alpha-Mg3Bi2, O_Bi, at the chemical potential limit most favorable to the defect | r²SCAN+rVV10 with HSE06 band edges | defect formation enthalpy with the Fermi energy at midgap: 1.66 eV
SrMgSi [Pnma, No. 62], V_Si | r²SCAN with HSE06 band edges (remark: further charges may be stable) | ZPL (h⁺ capture at q = +1): 0.19 eV | lattice relaxation energy for hole capture by the +1 charge state: 0.15 eV | mean phonon energy of the q → q + 1 hole-capture transition with q = +1: 24 meV | Huang–Rhys factor (lower bound) for hole capture in the +1 charge state: 6.4 | classical barrier for nonradiative hole capture in charge state +1: 0.00 eV
PtGeSe [Pca2_1, No. 29], (1 0 0) surface, GeSe termination above Pt, from the bulk band edges | hybrid DFT (HSE06) | CBM depth below vacuum: 4.8 eV
Li8PbO6 [R-3], Sm on Pb's site | r²SCAN with HSE06 band edges (remark: further charges may be stable; 4f levels left out) | (0/-) level relative to the valence band maximum: 1.47 eV | (0/-) level's depth below the conduction band minimum: 2.61 eV
Y3Si [Pnma, No. 62], (1 0 0) surface, 2 Y termination above Si | DFT (r2SCAN) | surface formation energy: 1.3 J/m²
WAs2 [C2/m, No. 12], (1 0 -1) surface, As termination above As and W | DFT (r2SCAN) | surface formation energy: 0.9 J/m²
CaMnO3 [Pnma], (100) surface, ending in 2 O over Ca, from the bulk band edges | r²SCAN+U | ionization potential (IP): 6.9 eV
TlPbPO4 [P2_1/m, No. 11] | r²SCAN+rVV10 | heat of formation: -1.9 eV per atom
Mg2B24C [P-4n2, No. 118], (1 1 0) surface, 2 B termination above 2 B and 2 B, from the bulk band edges | hybrid DFT (HSE06) | CBM depth below vacuum: 3.7 eV
MgZnS2 [P-4m2, No. 115], V_Mg, at the chemical potential limit most favorable to the defect | r²SCAN with HSE06 band edges (remark: further charges may be stable) | defect formation enthalpy with the Fermi energy at midgap: 1.77 eV
monoclinic HfO2, Zr_Hf-Sr_Hf associate | hybrid DFT (HSE06) (remark: the host may rearrange around Sr_Hf–Zr_Hf(+2); shallow levels aren't counted) | highest stable charge state: 2 e
K2Zn(H2P2O7)2·2H2O [P-1, No. 2], V_K | hybrid DFT (HSE06) (remark: further charges may be stable) | (0/-) level relative to the valence band maximum: 1.03 eV | (0/-) level's depth below the conduction band minimum: 6.10 eV
Fe2(HPO3)3 [P63/m], neutral O vacancy, site 12i at 0.16 0.73 0.58, O-rich | r²SCAN+U | change in net magnetic moment: 0.0 Bohr magnetons
FeO [C2/c, No. 15], (1 0 -1) surface, FeO termination above FeO, from the bulk band edges | hybrid DFT (HSE06) | CBM depth below vacuum: 2.0 eV
ZnBeTe2 [I-42d, No. 122], (1 1 0) surface, Te termination above ZnBe | r²SCAN+rVV10 | empty surface state depth below EC: 0.15 eV | azimuthally averaged tensile surface stress: 0.4 N/m
Zn2Ti3O8 [C2/m], (100) surface, ending in Zn over 4 O | DFT (r2SCAN) | surface formation energy: 0.5 J/m²